Simulation summary

compound & symmetry & functional & HSE06 rms displacement of Te along one axis at 298 K [angstrom] & Te phonon band center from HSE06 [cm-1] \\
\hline
chalcopyrite CuGaTe2 & I-42d & harmonic phonons in HSE06 (as a correction to r2SCAN's) & 0.1001 & 118 \\